Simulation summary

perturbation theory (r2SCAN) run on K2PbIn2O6 (C2/m) finished: electronic dielectric constant supplied to AMSET = 3.6
perturbation theory (r2SCAN) run on MgCdSeS (Pna21), temperature: 600, bands: hse06, carriers: electrons, doping: 19 finished: electronic dielectric constant supplied to AMSET = 4.8